DFT results

LAK on r2SCAN geometries predicts that an O atom (bonded to 1 Ga and 2 Zn; 3.67 Å from the defect) at an O vacancy with one H 2.6 Å away (charge -1; as H on metal; the missing O was bonded to 2 In and 1 Zn; the metals nearest to the vacant site are In at 1.5 Å, In at 1.9 Å, Zn at 3.3 Å, Zn at 3.4 Å and Zn at 3.5 Å) in a-InGaZnO4 at a low density of 5.53 g/cm³ (remark: such values missed their lab check; a learned potential made the glass; the structure isn't a minimum in HSE06; metals trap two of the electrons, and in HSE06 such forms are almost never as stable as charge +1) has a nuclear quadrupole coupling constant C_Q of ¹⁷O of -4.34 MHz.
r2SCAN with semicore states gives an O atom (bonded to 2 In and 1 Ga at 1.85 to 2.19 Å) in In-Ga-Zn oxide (amorphous, 1:4:1 metal atomic ratio) (quenched structure 6, no defects) (remark: such values missed their lab check; a learned potential made the glass) a nuclear quadrupole coupling constant C_Q of ¹⁷O of 5.09 MHz.
r²SCAN predicts that an O atom (bonded to 4 Zn; 2.91 Å from the defect) at an O vacancy holding two H (charge +2; as one H on metal and a hydroxyl; the missing O was bonded to 2 In and 2 Zn; nearest metals Zn at 1.8 Å, In at 2.4 Å, In at 2.4 Å, Zn at 2.8 Å and Zn at 3.6 Å) in amorphous In-Zn oxide (In:Zn = 1:5) (remark: such values missed their lab check; a learned potential made the glass) has a nuclear quadrupole coupling constant C_Q of ¹⁷O of -1.83 MHz and a η (EFG) of 0.19.
LAK on r2SCAN geometries gives an O atom (bonded to 3 Ga; 3.81 Å from the defect) at an O vacancy holding two H (charge +2; as one H on metal and a hydroxyl; the missing O was bonded to 3 Ga; nearest metals Ga at 1.8 Å, Ga at 1.9 Å, Ga at 2.3 Å, Ga at 3.0 Å and Ga at 3.7 Å) in amorphous form of Ga2O3 (remark: such values missed their lab check; a learned potential made the glass) a nuclear quadrupole coupling constant C_Q of ¹⁷O of 6.03 MHz.
r²SCAN predicts that an O atom (bonded to 4 In; 2.91 Å from the defect) at an O vacancy with one H 3.7 Å away (charge -1; as H on metal; the missing O was bonded to 3 In; the metals nearest to the vacant site are In at 1.9 Å, In at 2.0 Å, In at 2.4 Å, In at 2.7 Å and Zn at 4.0 Å) in amorphous In-Zn-O with In:Zn = 5:1 (remark: such values missed their lab check; a learned potential made the glass; the structure isn't a minimum in HSE06; it may ionize in a larger cell; metals trap two of the electrons, and in HSE06 such forms are almost never as stable as charge +1; the sign means little, as η is near 1) has a nuclear quadrupole coupling constant C_Q of ¹⁷O of 1.20 MHz and a η (EFG) of 0.95.
LAK on r2SCAN geometries predicts that an O atom (bonded to 4 Zn at 1.87 to 2.05 Å) in amorphous Ga-Zn oxide (Ga:Zn = 1:5) (defect-free, quenched sample 7) (remark: such values missed their lab check; a learned potential made the glass) has a nuclear quadrupole coupling constant C_Q of ¹⁷O of 2.48 MHz.
LAK on r2SCAN geometries predicts that an O atom (bonded to 2 In, 1 Ga and 1 Zn; to 1 In, 1 Ga and 1 Zn without the defect; 2.45 Å from the defect) at an O vacancy holding one H (charge -1; as H on metal; the missing O was bonded to 2 In and 1 Ga; nearest metals Ga at 1.6 Å, In at 1.6 Å, In at 2.8 Å, Ga at 3.2 Å and Zn at 3.5 Å) in amorphous In-Ga-Zn oxide (In:Ga:Zn = 2:1:2) (remark: such values missed their lab check; a learned potential made the glass; it may ionize in a larger cell; metals trap two of the electrons, and in HSE06 such forms are almost never as stable as charge +1) has a nuclear quadrupole coupling constant C_Q of ¹⁷O of 1.03 MHz.
HSE06 on r2SCAN geometries gives an O atom (bonded to 3 In and 1 Zn; 3.93 Å from the defect) at an O vacancy with one H 2.3 Å away (charge -1; as H on metal; the missing O was bonded to 2 In and 2 Ga; the metals nearest to the vacant site are In at 1.8 Å, Ga at 2.2 Å, In at 2.4 Å, Ga at 2.4 Å and In at 2.8 Å) in In-Ga-Zn oxide (amorphous, 3:2:1 metal atomic ratio) (remark: such values missed their lab check; a learned potential made the glass; metals trap two of the electrons, and in HSE06 such forms are almost never as stable as charge +1) a nuclear quadrupole coupling constant C_Q of ¹⁷O of 1.58 MHz.
r²SCAN predicts that an O atom (bonded to 3 Ga; 2.94 Å from the defect) at an O vacancy holding one H (charge +1; as H on metal; the missing O was bonded to 1 In and 2 Ga; nearest metals Ga at 1.7 Å, Ga at 1.8 Å, In at 2.6 Å, Ga at 3.3 Å and In at 3.7 Å) in amorphous In-Ga-O with In:Ga = 1:5 (remark: such values missed their lab check; a learned potential made the glass) has a nuclear quadrupole coupling constant C_Q of ¹⁷O of 4.91 MHz and a η (EFG) of 0.08.
r2SCAN with semicore states predicts that an O atom (bonded to 3 In and 1 Zn at 2.13 to 2.27 Å) in amorphous In-Ga-Zn oxide (In:Ga:Zn = 10:1:1) (defect-free, quenched sample 6) (remark: such values missed their lab check; a learned potential made the glass) has a nuclear quadrupole coupling constant C_Q of ¹⁷O of 2.78 MHz.
LAK on r2SCAN geometries predicts that an O atom (bonded to 1 Ga and 2 Zn; 3.12 Å from the defect) at an O vacancy with one H 4.2 Å away (charge -1; as H on metal; the missing O was bonded to 1 Ga and 3 Zn; the metals nearest to the vacant site are Zn at 1.4 Å, Zn at 1.4 Å, Zn at 1.6 Å, Zn at 3.4 Å and Zn at 3.4 Å) in amorphous In-Ga-Zn oxide (In:Ga:Zn = 1:3:6) (remark: such values missed their lab check; a learned potential made the glass; metals trap two of the electrons, and in HSE06 such forms are almost never as stable as charge +1) has a nuclear quadrupole coupling constant C_Q of ¹⁷O of 4.52 MHz.
LAK on r2SCAN geometries gives an O atom (bonded to 2 Ga and 1 Zn; 2.25 Å from the defect) at interstitial H (charge +1; as a hydroxyl; nearest metals Ga at 2.4 Å, Zn at 2.6 Å, In at 3.0 Å, Ga at 3.1 Å and Zn at 3.3 Å) in In-Ga-Zn oxide (amorphous, 1:3:2 metal atomic ratio) (remark: such values missed their lab check; a learned potential made the glass) a nuclear quadrupole coupling constant C_Q of ¹⁷O of 5.22 MHz.
HSE06 on r2SCAN geometries gives an O atom (bonded to 3 Ga; 2.66 Å from the defect) at interstitial H (charge -1; as a hydroxyl; nearest metals Ga at 2.4 Å, Ga at 2.6 Å, Ga at 2.7 Å, Zn at 3.0 Å and Ga at 3.2 Å) in amorphous Ga-Zn-O with Ga:Zn = 5:1 (remark: such values missed their lab check; a learned potential made the glass; metals trap two of the electrons) a nuclear quadrupole coupling constant C_Q of ¹⁷O of 5.23 MHz.
r²SCAN predicts that an O atom (bonded to 1 In, 1 Ga and 1 Zn; 2.80 Å from the defect) at interstitial H (charge -1; as a hydroxyl; nearest metals Zn at 2.4 Å, Zn at 2.4 Å, Ga at 2.8 Å, In at 2.9 Å and Ga at 3.0 Å) in In-Ga-Zn oxide (amorphous, 2:1:1 metal atomic ratio) (remark: such values missed their lab check; a learned potential made the glass; it may ionize in a larger cell; metals trap two of the electrons, and in HSE06 such forms are almost never as stable as charge +1) has a nuclear quadrupole coupling constant C_Q of ¹⁷O of 5.25 MHz and a η (EFG) of 0.33.
LAK on r2SCAN geometries predicts that an O atom (bonded to 3 In and 1 Zn; to 4 In without the defect; 3.66 Å from the defect) at interstitial H (charge +1; as a hydroxyl; nearest metals Zn at 2.6 Å, In at 2.6 Å, In at 2.7 Å, In at 2.7 Å and In at 2.8 Å) in In-Ga-Zn oxide (amorphous, 5:1:3 metal atomic ratio) (remark: such values missed their lab check; a learned potential made the glass; the sign means little, as η is near 1) has a nuclear quadrupole coupling constant C_Q of ¹⁷O of 2.38 MHz.
r2SCAN with semicore states gives an O atom (bonded to 3 Ga at 1.82 to 2.06 Å) in amorphous In-Ga-O with In:Ga = 1:2 (quenched structure 6, no defects) (remark: such values missed their lab check; a learned potential made the glass; the sign means little, as η is near 1) a nuclear quadrupole coupling constant C_Q of ¹⁷O of -4.95 MHz.